Simulation summary

| Compound | Symmetry | System | Functional | Remark | Defect formation energy [eV] |
|---|---|---|---|---|---|
| CoIr2Mo | #63 | neutral V_Co defect, 32-atom host supercell, chemical potentials taken from the elemental phases | r2SCAN+rVV10 | doubtful: it includes the strain energy of another functional's geometry | 1.90 |
| Hf2SeTe3 | #164 | neutral Li_i defect, 36-atom host supercell, chemical potentials taken from the elemental phases | HSE06+D3(BJ) | doubtful: it includes the strain energy of another functional's geometry | -1.69 |
| HgCd2MgS4 | #6 | neutral V_Mg defect, 32-atom host supercell, chemical potentials taken from the elemental phases | DFT-HSE06 | doubtful: it includes the strain energy of another functional's geometry | 6.92 |
| La4Ir3Cu | Pmm2 | neutral Ir vacancy (site 3 of 3), 32-atom cell, from the pure elements | DFT-PBEsol | - | 1.27 |